crystal; case; functional; remark; result
Ge(100)-(2×1), with one OH and one H on each dimer, and every OH on the same side of the row; "band of the Hf-O stretch of OH bonded to Ge and Hf (mixed with the antisymmetric Hf-Cl stretch of Cl bonded to Hf; one mode per cell) at the reacting site after the step O-H* + HfCl4 → O-HfCl3* + HCl, 1.3 nm² cell"; DFT (PBEsol); the product may have lower forms; average bond length for the stretching mode 2.203 Å
β-Si3N4(10-10) with 4.5 NH2 and 4.5 NH per nm²; band of the symmetric N-H stretch of hydrogen-bonded NH2 bonded to Si (2 modes per cell) at the reacting site before the step N-H* + SiMe3(NMe2) → N-SiMe3* + HNMe2, 1.3 nm² cell; r2SCAN+rVV10; -; "average bond length for the stretching mode 1.017 Å; bond-projected interatomic force constant in Cartesian coordinates 39.5 eV/Å²; hydrogen-to-nitrogen distance in the hydrogen bond 2.13 Å"
clean Rh(111); band of the antisymmetric C-H stretch of CH2 bonded to C and Rh (one mode per cell) at the reacting site after the step ZnEt2 → ZnEt* + Et*, 1.0 nm² surface cell; DFT (PBEsol); the product may have lower forms; average bond length for the stretching mode 1.105 Å
α-cristobalite SiO2(101) with 4.9 single silanols per nm²; band of the O-H stretch of hydrogen-bonded OH bonded to Si (one mode per cell) at the reacting site after the step O-MoOCl3* + NH3 → O-MoOCl2(NH2)* + HCl (earlier: MoOCl4 binds at O-H and loses Cl as HCl), 1.6 nm² cell; rev-vdW-DF2; the product may have lower forms; average bond length for the stretching mode 0.990 Å
clean α-Al2O3(0001) surface; "band of the antisymmetric C-H stretch of CH3 bonded to N (mixed with the antisymmetric C-H stretch of CH3 bonded to Si; the higher in wavenumber of 2 such; 2 modes per cell) at the reacting site after the step SiMe2(NMe2)2 → SiMe2(NMe2)* + NMe2*, 1.4 nm² surface cell"; rev-vdW-DF2; "other bonds also changed, which the equation doesn't show; the product may have lower forms"; average bond length for the stretching mode 1.099 Å
Si(111), with one OH on each top Si atom; band of the Si-O stretch of OH bonded to Hf and Si (2 modes per cell) at the reacting site after the step O-H* + HfCl4 → O-HfCl3* + HCl, 1.2 nm² cell; rev-vdW-DF2; "an idealized termination; the product may have lower forms"; average bond length for the stretching mode 1.742 Å
ruthenium(0001) carrying a quarter monolayer of oxygen in hcp hollows, (2×2); "band of the C-H stretch of CH2 bonded to C and two Ru (the lower in wavenumber of 2 such; one mode per cell) at the reacting site after the step ZnEt2 → ZnEt* + Et*, 1.0 nm² surface cell"; r2SCAN+rVV10; the product may have lower forms; "average bond length for the stretching mode 1.119 Å; bond-projected interatomic force constant in Cartesian coordinates 23.5 eV/Å²"
amine-functionalized monoclinic HfO2(001) (3.8 bridging NH2 per nm², 3.8 bridging OH per nm²); "band of the Hf-Cl stretch of Cl bonded to Hf (the higher in wavenumber of 2 such; one mode per cell) at the reacting site after the step N-H* + HfCl4 → N-HfCl3* + HCl, 1.1 nm² surface cell"; r2SCAN+rVV10; the product may have lower forms; "average bond length for the stretching mode 2.347 Å; bond-projected interatomic force constant in Cartesian coordinates 12.8 eV/Å²"
TiN(111), with a full layer of O in the places of the next N; "band of the symmetric Ti-O stretch of O bonded to three Ti (the lower in wavenumber of 2 such; 11 modes per cell), 0.9 nm² surface cell"; r2SCAN+rVV10; an idealized termination; "average bond length for the stretching mode 1.957 Å; bond-projected interatomic force constant in Cartesian coordinates 3.6 eV/Å²"
Si0.5Ge0.5(100), dimers OH-terminated on Si and H-terminated on Ge, alternating sides along the row; band of the O-H stretch of OH bonded to Si (3 modes per cell) at the reacting site before the step O-H* + SiMe3(NMe2) → O-SiMe3* + HNMe2, 1.2 nm² surface cell; DFT (PBEsol); one random arrangement of the alloy; average bond length for the stretching mode 0.973 Å
amorphous InGaZnO4 with 6.9 OH/nm²; band of the O-H stretch of hydrogen-bonded OH bonded to Si (one mode per cell) at the reacting site after the step O-SiH3* + H2O → O-SiH2(OH)* + H2 (earlier: SiH3(NiPr2) binds at O-H and loses NiPr2 as HNiPr2), 1.2 nm² surface cell; rev-vdW-DF2; "one small patch, and a learned potential made the glass; the product may have lower forms"; average bond length for the stretching mode 1.010 Å
clean Mo(110); "band of the C-H stretch of CH3 bonded to Al and Mo (the lower in wavenumber of 2 such; one mode per cell) at the reacting site after the step AlHMe2 → AlMe2* + H*, 1.1 nm² surface cell"; DFT (PBEsol); the product may have lower forms; average bond length for the stretching mode 1.140 Å
clean Ir(111); "band of the C-C stretch of CH bonded to two C and Ru (the lower in wavenumber of 2 such; one mode per cell) at the reacting site after the step RuCp2 → Ru(C5H5)* + C5H5*, 1.0 nm² surface cell"; rev-vdW-DF2; the product may have lower forms; average bond length for the stretching mode 1.431 Å
bare AlN(10-10) surface; "band of the symmetric N-C stretch of CH3 bonded to N (the higher in wavenumber of 2 such; 3 modes per cell) at the reacting site after the step Hf(NMe2)4 → Hf(NMe2)3* + NMe2*, 0.9 nm² surface cell"; rev-vdW-DF2; the product may have lower forms; average bond length for the stretching mode 1.462 Å
saturated GaN(10-10) with one Ga–OH bond per topmost Ga and one N–H bond per topmost N; "band of the Ga-O stretch of OH bonded to Ga (mixed with the antisymmetric Ga-N stretch of NH bonded to three Ga; 6 modes per cell), 1.0 nm² surface cell"; DFT (PBEsol); -; average bond length for the stretching mode 1.833 Å
hydroxylated hexagonal La2O3(0001) with 10.0 × 10¹⁴ OH per cm²; "band of the antisymmetric La-O stretch of OH bonded to three La (mixed with the bend of OH bonded to three La; one mode per cell) at the reacting site before the step O-H* + SiMe3(NMe2) → O-SiMe3* + HNMe2, 1.2 nm² surface cell"; rev-vdW-DF2; one of several forms of this termination; average bond length for the stretching mode 2.491 Å